Within r2SCAN, IrGe4 (iridium germanide) (space group P3_121) is found to have a Ge p partial density of states at the Fermi level of 0.153 per eV per atom of any kind.

GaGe2 (gallium germanide) (space group I4_1/amd) was studied in r2SCAN, where its Ge p partial density of states at the Fermi level equals 0.203 per eV per atom of any kind.